First-principles data

F₄MoO₃Ra₂ (space group Cc) / DFT (r2SCAN) / Mo 4d PDOS per atom integrated over occupied states 3.3 / molybdenum 4d band centre (filled states only, valence band top at zero) -3.58 eV / O 2p PDOS per atom integrated over occupied states 4.8 / oxygen 2p band centre (filled states only, valence band top at zero) -1.74 eV / F 2p PDOS per atom integrated over occupied states 5.8 / fluorine 2p band centre (filled states only, valence band top at zero) -1.46 eV
AsNi₅Zn₂ (space group I4/mmm) / DFT (r2SCAN) / As 4p PDOS per atom integrated over occupied states 3.8 / As 4p-band center vs. EF (occupied states) -5.63 eV
SrMg5Br12 (space group C2/m) / r2SCAN+rVV10 / Br 4p PDOS per atom integrated over occupied states 5.7 / bromine 4p band centre (filled states only, valence band top at zero) -1.47 eV
Bi₂IrLiO₆ (space group P2₁/c) / DFT (r2SCAN) / O 2p PDOS per atom integrated over occupied states 4.9 / oxygen 2p band centre (filled states only, valence band top at zero) -3.68 eV
YPdAl2 (space group Cmcm) / DFT (r2SCAN) / Y 4d PDOS per atom integrated over occupied states 2.1 / Y 4d-band center vs. EF (occupied states) -2.22 eV / Pd 4d PDOS per atom integrated over occupied states 9.3 / Pd 4d-band center vs. EF (occupied states) -3.93 eV / Al 3p PDOS per atom integrated over occupied states 2.2 / Al 3p-band center vs. EF (occupied states) -2.72 eV
C₁₀H₂₂MgO₂ (space group C2/c) / r2SCAN+rVV10 / H 1s PDOS per atom integrated over occupied states 0.7 / hydrogen 1s band centre (filled states only, valence band top at zero) -6.02 eV / C 2p PDOS per atom integrated over occupied states 3.1 / carbon 2p band centre (filled states only, valence band top at zero) -5.83 eV / O 2p PDOS per atom integrated over occupied states 4.2 / oxygen 2p band centre (filled states only, valence band top at zero) -6.40 eV
S₄SiSr₂ (space group P2₁/m) / DFT (r2SCAN) / Si 3p PDOS per atom integrated over occupied states 2.3 / S 3p PDOS per atom integrated over occupied states 5.1 / sulfur 3p band centre (filled states only, valence band top at zero) -1.85 eV
Y2Ni3Al9 (space group C2/c) / DFT (r2SCAN) / Y 4d PDOS per atom integrated over occupied states 2.6 / Y 4d-band center vs. EF (occupied states) -2.93 eV / Ni 3d PDOS per atom integrated over occupied states 8.9 / Ni 3d-band center vs. EF (occupied states) -2.95 eV / Al 3p PDOS per atom integrated over occupied states 2.2 / Al 3p-band center vs. EF (occupied states) -4.20 eV
LaMn₃O₁₂Sc₄ (space group Im3̄) / r2SCAN+U / Sc 3d PDOS per atom integrated over occupied states 1.2 / scandium 3d band centre (filled states only, valence band top at zero) -2.54 eV / O 2p PDOS per atom integrated over occupied states 5.0 / oxygen 2p band centre (filled states only, valence band top at zero) -2.03 eV
Ni2Mn3Sb(PO4)6 (space group P1) / r2SCAN+U / Sb 5p PDOS per atom integrated over occupied states 1.1 / antimony 5p band centre (filled states only, valence band top at zero) -8.17 eV / P 3p PDOS per atom integrated over occupied states 1.0 / phosphorus 3p band centre (filled states only, valence band top at zero) -6.19 eV / O 2p PDOS per atom integrated over occupied states 5.0 / oxygen 2p band centre (filled states only, valence band top at zero) -4.04 eV
B₆Ir₁₁Mg₆ (space group Pmmm) / DFT (r2SCAN) / Ir 5d PDOS per atom integrated over occupied states 8.1 / Ir 5d-band center vs. EF (occupied states) -3.52 eV / B 2p PDOS per atom integrated over occupied states 2.6 / B 2p-band center vs. EF (occupied states) -5.36 eV
AlPd₄Si₃Y₂ (space group P4̄m2) / DFT (r2SCAN) / Si 3p PDOS per atom integrated over occupied states 2.9 / Si 3p-band center vs. EF (occupied states) -3.49 eV
CMn₂Si₂Th₂ (space group C2/m) / DFT (r2SCAN) / Th 6d PDOS per atom integrated over occupied states 2.8 / Th 5f PDOS per atom integrated over occupied states 0.5 / Th 5f-band center vs. EF (occupied states) -1.96 eV / Mn 3d PDOS per atom integrated over occupied states 5.6 / Mn 3d-band center vs. EF (occupied states) -2.79 eV / Si 3p PDOS per atom integrated over occupied states 3.0
Ca₂CuPd₂ (space group Fdd2) / DFT (r2SCAN) / Pd 4d PDOS per atom integrated over occupied states 9.6 / Pd 4d-band center vs. EF (occupied states) -3.02 eV / Cu 3d PDOS per atom integrated over occupied states 9.8 / Cu 3d-band center vs. EF (occupied states) -2.63 eV
HgCd2Te3 (space group Cc) / r2SCAN+rVV10 / Te 5p PDOS per atom integrated over occupied states 5.0 / tellurium 5p band centre (filled states only, valence band top at zero) -2.14 eV
F₆KNa₂Tl (space group R3) / DFT (r2SCAN) / F 2p PDOS per atom integrated over occupied states 5.7 / fluorine 2p band centre (filled states only, valence band top at zero) -0.96 eV
KLiO₆P₂ (space group C2/c) / DFT (r2SCAN) / K 3p PDOS per atom integrated over occupied states 6.0 / potassium 3p band centre (filled states only, valence band top at zero) -10.64 eV / P 3p PDOS per atom integrated over occupied states 1.2 / phosphorus 3p band centre (filled states only, valence band top at zero) -5.29 eV / O 2p PDOS per atom integrated over occupied states 5.1 / oxygen 2p band centre (filled states only, valence band top at zero) -2.56 eV
BaMgInGe2 (space group I-4m2) / DFT (r2SCAN) / Ge 4s PDOS per atom integrated over occupied states 1.6 / Ge 4s-band center vs. EF (occupied states) -8.11 eV / Ge 4p PDOS per atom integrated over occupied states 3.4 / Ge 4p-band center vs. EF (occupied states) -2.47 eV
MgZn (space group Pm3̄m) / DFT (r2SCAN) / Zn 3d PDOS per atom integrated over occupied states 10 / Zn 3d-band center vs. EF (occupied states) -7.73 eV
Pd₅Sr (space group P6/mmm) / DFT (r2SCAN) / Pd 4d PDOS per atom integrated over occupied states 9.4 / Pd 4d-band center vs. EF (occupied states) -2.46 eV
Zr5Ru3 (space group P4/mmm) / DFT (r2SCAN) / Zr 4d PDOS per atom integrated over occupied states 3.0 / Zr 4d-band center vs. EF (occupied states) -2.02 eV / Ru 4d PDOS per atom integrated over occupied states 7.4 / Ru 4d-band center vs. EF (occupied states) -2.57 eV
C₁₀H₇Br₃N₂O (space group P1̄) / r2SCAN+rVV10 / N 2p PDOS per atom integrated over occupied states 2.9 / nitrogen 2p band centre (filled states only, valence band top at zero) -4.87 eV / Br 4p PDOS per atom integrated over occupied states 5.1 / bromine 4p band centre (filled states only, valence band top at zero) -1.88 eV
TiZn₅Zr₆ (space group Cmmm) / DFT (r2SCAN) / Zr 4d PDOS per atom integrated over occupied states 3.5 / Zr 4d-band center vs. EF (occupied states) -1.54 eV / Ti 3d PDOS per atom integrated over occupied states 2.9 / Ti 3d-band center vs. EF (occupied states) -1.11 eV / Zn 3d PDOS per atom integrated over occupied states 9.9 / Zn 3d-band center vs. EF (occupied states) -7.11 eV
Ir₂MgSc (space group P4/mmm) / DFT (r2SCAN) / Sc 3d PDOS per atom integrated over occupied states 1.9 / Sc 3d-band center vs. EF (occupied states) -2.45 eV / Ir 5d PDOS per atom integrated over occupied states 8.3 / Ir 5d-band center vs. EF (occupied states) -2.32 eV